Computed values

* first intermediate in the aqueous cleavage of the Si-Si bond of Si(SiH3)(CH3)(OH)-SiH3 (a cluster model of silicon with carbon) by OH⁻, 3 further explicit waters, etchant at 1 mol/L, associative path; at this point: adduct: ωB97M-V/SMD//B3LYP-D4 Wiberg bond index of the Si–Si bond to the leaving group 0.93, central Si atomic charge (IAO) 0.94 e, IAO charge on the leaving Si 0.30 e